[DFT (LDA)] AlGa2N3(100) surface (Cmc2_1, no. 36), film 14.2 angstroms in thickness: electron affinity = 3.86 eV
[DFT-r2SCAN] FrAt(110) surface (Pm-3m, no. 221), film 9.9 angstroms in thickness: electron affinity = 1.86 eV
[DFT-HSE06] RbReO4 (I41/a), (001) surface, 13.0 Å film: electron affinity = 2.72 eV
[DFT-HSE06] Mg2ZrO4(010) surface (C2/m, no. 12), film 8.3 angstroms in thickness: electron affinity = 1.94 eV
[optB88-vdW] SrScCuTe3 (P21/m), (010) surface, 8.4 Å film: electron affinity = 3.46 eV
[DFT-r2SCAN] Ga2SeS, neutral sulfur-on-gallium antisite (next to 1 Ga, 2 S and 1 Se) in a sheet, simulation box of 32 atoms (remark: doubtful): electron affinity = 5.21 eV
[DFT-PBEsol] Ba2CdAsBi(110) surface (Cmc2_1, no. 36), film 18.3 angstroms in thickness: electron affinity = 2.29 eV
[rVV10] TlHCl2 (P2_1/m, no. 11), ultrathin sheet, N = 2 layers: electron affinity = 3.65 eV